First-principles data

Na3Ca2TaO6 [Fddd], (001) surface, 14.6 Å film; HSE06 hybrid DFT; theoretical band gap 3.77 eV
YCuSi [Pmmm], neutral Cu vacancy, 24-atom cell; r2SCAN meta-GGA; density of states within about 0.4 eV of the Fermi level 0.464 states/eV per atom
As₂Co₂La [I4/mmm, no. 139], (101) surface plane, film thickness 3.7 Å; PET-OMat-S (machine-learned potential); surface energy 0.95 J/m²
Hf2Pd2Cu2InGa [P-4m2], neutral Hf-on-Cu antisite, 32-atom cell; HSE06 hybrid DFT; density of states within about 0.4 eV of the Fermi level 0.293 states/eV per atom
TiIrCoSi [F-43m], (110) surface, 10.4 Å film; DFT-LDA (remark: not the ground state); theoretical band gap 0.00 eV
OsSbTe [P2₁/c, no. 14], (001) surface plane, film thickness 9.2 Å; DFT-LDA (remark: doubtful: it includes the strain energy of another functional's geometry); surface energy 1.24 J/m²
S₂TeZn₃ [Imm2, no. 44], neutral tellurium vacancy, relative to the pure elements, supercell of 30 atoms; DFT-LDA (remark: doubtful: it includes the strain energy of another functional's geometry); defect formation energy 3.02 eV
Nb2Sn3 [Cmce], (010) surface, 10.1 Å film; PET-MAD-S 1.6 (machine-learned potential); surface energy 1.31 J/m²
ordered PbS₀.₅Se₀.₂₅Te₀.₂₅ [C2/m, no. 12], (100) surface plane, film thickness 14.0 Å; GGA-PBEsol; theoretical smallest direct gap 1.096 eV
In₄Mg₄Sn [I4/mmm, no. 139], (001) surface plane, film thickness 4.4 Å; r2SCAN+SOC; surface energy 0.57 J/m²
ordered Hf₀.₅Ti₀.₅N [P6₃/mmc, no. 194], (11-20) surface plane, film thickness 7.7 Å; optB88-vdW; work function 3.65 eV
Ge₃Y [Cmcm, no. 63], (110) surface plane, film thickness 3.9 Å; HSE06 hybrid DFT; density of states within about 0.2 eV of the Fermi level 0.397 states/eV per atom